* N_O-H complex near the a-Al<sub>2</sub>O<sub>3</sub>/a-InGa<sub>3</sub>Zn<sub>2</sub>O<sub>8</sub> interface, 0.2 Å into the a-InGa<sub>3</sub>Zn<sub>2</sub>O<sub>8</sub> from interface 1: HISS (remark: one site in one model; the passivant doesn't stay bonded at the defect; includes a wider rearrangement of the stack; an unsure charge correction; the same calculation in HSE06 missed its lab check) trap energy E<sub>T</sub> − E<sub>V</sub> for the +4/0 transition, with respect to the a-InGa<sub>3</sub>Zn<sub>2</sub>O<sub>8</sub> valence band 2.44 eV